Computed values

## (0001) surface of β-Si$_3$N$_4$ covered with NH$_2$ (6.0 nm⁻²) and NH (6.0 nm⁻²), reaction N-Ta(NtBu)(NEt2)2* + N2H4 → N-Ta(NtBu)(NEt2)(NHNH2)* + HNEt2 (co-reactant's ligand exchange; following N-H* + Ta(NtBu)(NEt2)3 → N-Ta(NtBu)(NEt2)2* + HNEt2; the grafted Ta is bonded to one NH of the surface), simulation box cross-sectional area: 1.50 nm2
rev-vdW-DF2//r2SCAN+rVV10 results
remark: r2SCAN+rVV10 missed its lab check on barriers; a higher saddle may lie on the way; includes a rearrangement after desorption
overall energy barrier including desorption (largest rise from any state to a subsequent one): 0.94 eV

## α-phase Al$_2$O$_3$(0001) surface after hydroxylation, with an areal density of bridging OH of 15.3 nm⁻², reaction O-H* + MnCp2 → O-Mn(C5H5)* + CpH (first ligand exchange), slab model with a 1.37 nm² lateral cell
r2SCAN+rVV10 results
remark: this method missed its lab check on barriers; a higher saddle may lie on the way; a spin crossing wasn't calculated; the path ends above the lowest product, and the step's own rise may be far lower; the saddle covers only a later part of the step
overall energy barrier including desorption (largest rise from any state to a later one): 1.48 eV